## α-NbO2 in I41/a, self-trapped electron
r2SCAN results
remark: The perfect crystal gains by a distortion that a defect or a carrier set off in another calculation, so it is probably unstable at 0 K, and these numbers are for the undistorted form
trapping energy: 0.05 eV
level below conduction band: 0.42 eV
distortion energy: 0.37 eV